Computed values

Compound, Space group, Case, Method, Remark, Result
LuFe2B2, "I4/mmm, No. 139", -, PBEsol, -, ρ_a(300 K) 34 μΩ·cm; resistivity parallel to c at 300 K 24 μΩ·cm
AuIn5Se8, "F-43m, No. 216", -, r2SCAN+rVV10, -, DOS-weighted average phonon frequency ω_av 125 cm⁻¹; Debye temperature from the first moment of the phonon density of states 240 K; width of the largest phonon bandgap 0 cm⁻¹; vibrational energy at 0 K 23.3 meV atom⁻¹; specific heat at constant volume at 298 K 0.240 J/g·K
Ag2BeSnS4, I-42m, at 300 K, r2SCAN, -, "single-grain lattice thermal conductivity κ_l (a axis, 100 nm grain) 1.1 W/m·K; grain-interior phonon thermal conductivity parallel to b at 100 nm grain size 1.1 W/m·K; lattice thermal conductivity κ_L of an individual 100 nm crystallite along the c axis 0.55 W/m·K"
BaGa12O19, "P63mc, No. 186", at 600 K, r2SCAN, -, cubic force at classical thermal amplitudes (% of harmonic) 21; 4ph percentage of the scattering rate of heat-carrying modes 15; coherences' conductivity κ_C as a percentage of total lattice thermal conductivity 42
GaAsSeS3, "P1, No. 1", at 600 K, r2SCAN+rVV10, -, lattice thermal conductivity (κ_l) along [100] 1.5 W/m·K; b-axis lattice thermal conductivity 1.5 W/m·K; lattice thermal conductivity along the c axis 2.0 W/m·K
BaCrF5, "P212121, No. 19", -, r2SCAN+U and HSE06, -, longitudinal e_max 0.07 C/m2; longitudinal piezoelectric d constant maximised over direction 1.2 pC/N; max. piezo charge constant d (shear mode) 4.0 pC/N; unsigned hydrostatic piezo coefficient d_h 0.0 pC/N; longitudinal piezoelectric g constant maximised over direction 16.6 mV m/N; highest thickness coupling coefficient k_t² 0.1 %
MgCoTeO6, "P-31c, No. 163", -, r2SCAN+U, -, maximum phonon frequency 729 cm⁻¹; maximum ω_LO(Γ) 726 cm⁻¹; DOS-weighted average phonon frequency ω_av 421 cm⁻¹; Debye temperature from the first moment of the phonon density of states 807 K; width of the largest phonon bandgap 16 cm⁻¹; vibrational energy at 0 K 78.3 meV atom⁻¹
RbTa(PO4)2, C2/m, -, r2SCAN, -, average volume per atom 15.8 Å3/atom
rock-salt CaS, Fm-3m, -, r2SCAN, -, bandgap temperature coefficient dE_g/dT at 300 K -0.23 meV/K; zero-point motion correction to the bandgap -133 meV; E_g(300 K) − E_g(static lattice) -163 meV; temperature-induced bandgap shift from 0 K to 300 K -30 meV; average electronic permittivity ε_el 4.60
Ba6Te3SeS2, "C2/m, No. 12", at 600 K, r2SCAN+rVV10, -, 50% thermal conductivity accumulation frequency 37 cm⁻¹; 90% thermal conductivity accumulation frequency 79 cm⁻¹
Sr3LaMn2W2O12, "P1, No. 1", -, r2SCAN+U and HSE06, signs depend on the cell's orientation, piezoelectric stress coefficient e31 -0.08 C/m2; piezoelectric stress coefficient e32 0.09 C/m2; piezoelectric stress coefficient e33 -0.03 C/m2; piezoelectric stress coefficient e34 -0.15 C/m2; piezoelectric stress coefficient e35 0.07 C/m2; piezoelectric stress coefficient e36 -0.05 C/m2
CdI2-type ZrTe2, -, -, r2SCAN+rVV10, -, average linear coefficient of thermal expansion (CTE) at 100 K 13.4 ppm/°C; average linear coefficient of thermal expansion (CTE) at 200 K 15.4 ppm/°C; average linear coefficient of thermal expansion (CTE) at 300 K 15.7 ppm/°C; average linear coefficient of thermal expansion (CTE) at 400 K 15.8 ppm/°C; average linear coefficient of thermal expansion (CTE) at 500 K 15.8 ppm/°C; average linear coefficient of thermal expansion (CTE) at 700 K 15.6 ppm/°C